DFT results

Within DFT (r2SCAN), a V<sub>Ge</sub>[0] center in Heusler GeNi<sub>2</sub>Zn (32 atoms per supercell) is found to have a density of states within about 0.4 eV of the Fermi energy of 0.519 states/eV per atom.

The (11-20) surface of CrMoCN in P3m1 (8.4 Å film) was studied in DFT (PBE) (remark: doubtful), where its work function equals 4.23 eV.

Within DFT (r2SCAN), the (100) CoFe surface in Cmmm (7.0-Å-thick slab) is found to have a density of states within about 0.2 eV of the Fermi energy of 0.582 states/eV per atom, a spin polarisation of the electronic states near the Fermi level of -50.67 % and a largest on-site spin moment of 3.134 μB.

the (11-20) CuPt-ordered AlAs<sub>2</sub>Ga surface (8.0-Å-thick slab) was studied in RPBE+D3, where its calculated VBM–CBM gap equals 1.13 eV.

the (100) MnP-type iridium monosilicide surface (11.1-Å-thick slab) was studied in DFT (PBEsol), where its average nearest-neighbour interatomic distance equals 2.387 Å, its vertical distance between the film's topmost and bottommost nuclei equals 9.976 Å and its minimum interatomic distance equals 2.355 Å.

An Al<sub>N</sub>[0] center in AlNSc<sub>3</sub> in Pm-3m (40-site supercell, all Δμ = 0 relative to the elemental phases) was studied in DFT (PBEsol), where its formation enthalpy equals 9.53 eV.

Within MACE-MPA-0 (machine-learned potential), an Ag<sub>Si</sub> center in stishovite (silicon dioxide) in P4<sub>2</sub>/mnm (substituted fraction x = 1/8) is found to have a ΔE<sub>sub</sub> of 10.29 eV.

the (010) CoPRe surface in Pnma (5.6-Å-thick slab) was studied in DFT (PBEsol), where its surface energy equals 2.66 J m⁻².

Within HSE06@PBE, the (11-20) surface of wurtzite GaP in P63mc (3.8 Å film) is found to have a conduction band minimum below the vacuum level of 3.54 eV. Experiment gives GaP (cubic, F-43m) an electron affinity of 4 eV.

Within HSE06@PBE, monoclinic sodium hydroxide is found to have a calculated lowest direct bandgap of 4.883 eV.

An Al<sub>In</sub>[0] center (site 1 of 3) in AlIn<sub>3</sub>O<sub>6</sub> in R3 (40 atoms per supercell) was studied in PBE+D4, where its calculated largest energy gap near the Fermi level equals 1.949 eV and its calculated energy of the lowest unoccupied state relative to the highest occupied state equals 1.949 eV.

the (11-20) C<sub>2</sub>NbTa surface in P-6m2 (7.4-Å-thick slab) was studied in DFT (PBEsol), where its density of states within about 0.2 eV of the Fermi energy equals 0.531 states/eV per atom.

La2I3Br3 in P3 was studied in DFT (PBE), where its calculated largest energy gap near the Fermi level equals 2.866 eV and its calculated energy of the lowest unoccupied state relative to the highest occupied state equals 2.866 eV.

A Hf<sub>W</sub> center in tungsten in Im-3m (substituted fraction x = 1/32) was studied in PET-MAD-S 1.6 (machine-learned potential), where its ΔE<sub>sub</sub> equals -0.21 eV.

Within DFT (PBEsol), a (100)-oriented film of nickel monosilicide (approximately 8 Å thick, with Ge on the outermost Si sites) is found to have a work function of 4.78 eV.

CdMg<sub>3</sub>O<sub>4</sub> in Amm2 was studied in RPBE+D3, where its conduction-band effective mass equals 0.33 m₀.

the (11-20) CuPt-ordered GaInSb<sub>2</sub> surface (6.8-Å-thick slab) was studied in DFT (PBE), where its surface energy equals 0.40 J m⁻².

iron(II) tantalate in P4<sub>2</sub>/mnm was studied in hybrid DFT (HSE06), where its largest on-site spin moment equals 3.695 μB. Measurements on it find an ordered moment of 4.08 μB (for Fe).

Within DFT (PBEsol), the (11-20) surface of BeZn2S3 in P3m1 (5.5 Å film) is found to have a surface energy of 0.56 J m⁻².

Within HSEsol, a nanosheet of lead dichloride is found to have an ionization potential (IP) of 7.95 eV.

Within DFT (r2SCAN), the (11-20) BiGa<sub>2</sub>Sb surface in R3m (11.2-Å-thick slab) is found to have a conduction band minimum below the vacuum level of 4.08 eV.

A sheet of WMoO6 in Pmn21 (1 layer) was studied in r2SCAN0, where its calculated lowest direct bandgap equals 4.386 eV.

A P<sub>C</sub> center (next to 3 Si and 1 Ti) in C<sub>2</sub>SiTi in R3m (7.14% P doping) was studied in hybrid DFT (HSE06), where its calculated largest energy gap near the Fermi level equals 1.746 eV and its calculated energy of the lowest unoccupied state relative to the highest occupied state equals 0.000 eV.

Within DFT (PBE), Sb substituting for Se in rock-salt PbSe in Fm-3m (1 in 16) is found to have a calculated energy of the lowest unoccupied state relative to the highest occupied state of 0.000 eV.